First-principles data

formula	case	method	remark	electric quadrupole coupling constant C_Q of the O-17 nucleus [MHz]	electric-field-gradient (EFG) asymmetry η
low-density amorphous InGaZnO₄ (5.53 g/cm³)	O atom (bonded to 2 Ga and 1 Zn at 1.85 to 1.93 Å), defect-free quenched configuration #2	DFT (r2SCAN)	such values missed their lab check; a learned potential made the glass	5.05	0.33